First-principles data

ordered Hf0.75Ti0.25O2 in No. 215, F-on-O substitution (3-fold site), 1 out of 16
functional: HSE06 hybrid DFT
calculated max. energy gap near E_F: 4.275 eV
calculated energy of the lowest unoccupied state relative to the highest occupied state: 0.203 eV
total magnetization of the cell: 1 μ_B
maximum local spin moment: 0.816 μ_B

Ga4NPAs2 in No. 115, neutral N interstitial, periodic cell with 32 atoms
functional: HISS
calculated max. energy gap near E_F: 1.492 eV
calculated energy of the lowest unoccupied state relative to the highest occupied state: 1.492 eV
total magnetization of the cell: 1 μ_B
maximum local spin moment: 0.244 μ_B

perovskite YGaO3
functional: vdW-DF-cx
calculated max. energy gap near E_F: 4.031 eV
calculated energy of the lowest unoccupied state relative to the highest occupied state: 4.031 eV

YSc2In3Se6 in No. 12, Cl-on-Se substitution (site 1 of 2), 1 out of 18
functional: DFT (PBEsol)
calculated max. energy gap near E_F: 0.343 eV
calculated energy of the lowest unoccupied state relative to the highest occupied state: 0.000 eV

ScAl5N6 in No. 156, In-on-Al substitution (site 1 of 5), 1 out of 20
functional: DFT (PBEsol)
calculated max. energy gap near E_F: 3.052 eV
calculated energy of the lowest unoccupied state relative to the highest occupied state: 3.052 eV

ZnSnF6 in No. 148, Ga-on-Sn substitution, 1 out of 4
functional: HSEsol
remark: doubtful: the run may have ended in a false, metastable or unconverged electronic or spin state
calculated max. energy gap near E_F: 5.689 eV
calculated energy of the lowest unoccupied state relative to the highest occupied state: 0.000 eV

RbBrCl2 in R-3m
functional: PBE0
calculated max. energy gap near E_F: 4.390 eV
calculated energy of the lowest unoccupied state relative to the highest occupied state: 4.390 eV

Hg2Zn5Se7 in No. 44
functional: HSE06 hybrid DFT
calculated max. energy gap near E_F: 1.377 eV
calculated energy of the lowest unoccupied state relative to the highest occupied state: 1.377 eV

pyrochlore In2Si2O7
functional: r2SCAN+rVV10
calculated max. energy gap near E_F: 2.684 eV
calculated energy of the lowest unoccupied state relative to the highest occupied state: 2.684 eV

alpha-cristobalite SiO2 in No. 92, C-on-O substitution, 6.25% C doping
functional: r2SCAN meta-GGA
calculated max. energy gap near E_F: 3.094 eV
calculated energy of the lowest unoccupied state relative to the highest occupied state: 3.094 eV
expt.: undoped SiO2 (amorphous): band gap 8.9 eV (approximate)

Be3Zn3SeTe5 in No. 156, I-on-Te substitution (site 5 of 5), 1 out of 15
functional: HSE06 hybrid DFT
calculated max. energy gap near E_F: 2.097 eV
calculated energy of the lowest unoccupied state relative to the highest occupied state: 0.000 eV

Pb2ZrTiO6 in R3m, In substituting for Pb (site 2 of 2), 1 in 8
functional: DD-r2SCANH
remark: doubtful
calculated max. energy gap near E_F: 1.805 eV

Au4Hf2ZrSn4 in No. 121
functional: HSE06 hybrid DFT
calculated max. energy gap near E_F: 0.613 eV
calculated energy of the lowest unoccupied state relative to the highest occupied state: 0.613 eV

Cs2AgVS4 in No. 70, W-on-vanadium substitution, 1 out of 4
functional: HSE06 hybrid DFT
calculated max. energy gap near E_F: 1.863 eV
calculated energy of the lowest unoccupied state relative to the highest occupied state: 0.473 eV
total magnetization of the cell: 1 μ_B
maximum local spin moment: 0.526 μ_B

ordered Cd0.75Zn0.25Se in No. 215
functional: LAK
calculated max. energy gap near E_F: 1.543 eV
calculated energy of the lowest unoccupied state relative to the highest occupied state: 1.543 eV

ZnAl4O7 in C2/c, neutral Zn-on-Al antisite (site 2 of 2), 48-atom cell
functional: HSE06 hybrid DFT
calculated max. energy gap near E_F: 3.535 eV
calculated energy of the lowest unoccupied state relative to the highest occupied state: 1.720 eV
total magnetization of the cell: 1 μ_B
maximum local spin moment: 0.704 μ_B